(101)-oriented alpha-cristobalite SiO2 with 4.9 Q3 Si-OH surface sites per nm², band of the bend of OH bonded to Si (the lower in wavenumber of 2 such; 3 modes per cell) at the reacting site after the step O-H* + SiPh(OMe)3 → O-SiPh(OMe)2* + MeOH, cell area 1.6 nm² by rev-vdW-DF2 (remark: such values missed their lab check in r2SCAN+rVV10; the product may have lower forms) => intensity-weighted harmonic frequency ΣI_iω_i/ΣI_i 912 cm⁻¹
clean (2 × 1) Si(001) surface, band of the scissor of BH2 bonded to Si (one mode per cell) at the reacting site after the step BH3(g) → BH2* + H* (at the two atoms of one dimer (bare Si and bare Si)), cell area 2.4 nm² by rev-vdW-DF2 (remark: the product may have lower forms) => wave number (harmonic) 1070 cm⁻¹
beta-Si3N4, defect pair of hydrogen in an interstitial position and a titanium dopant on a silicon site, charge +1, C1 symmetry, local vibrational mode: the 3rd highest of 4, a bend or wag of H across its bond to N by HSE06 at r2SCAN's lattice => wave number within the harmonic approximation 1235 cm⁻¹